- Cu5Zn7 (C2/m): DFT (r2SCAN) average QTAIM atomic volume of Cu 12.7 Å3, average QTAIM atomic volume of Zn 12.7 Å3
- Sc3RuPd2Ge3 (Amm2): DFT (r2SCAN) stiffness coefficient c44 76.4 GPa, stiffness coefficient c55 77.2 GPa, stiffness coefficient c66 75.2 GPa
- ScCo5Ga7 (Imm2): DFT (r2SCAN) shortest Co–Co bond length 2.39 angstrom, minimum cobalt–gallium bond distance d_min 2.42 angstrom, minimum scandium–gallium bond distance d_min 2.79 angstrom
- BaSrCuGeSi2 (Fmmm): DFT (r2SCAN) reflection dip wavelength λ_dip 440 nm, reflectivity at the dip 39 %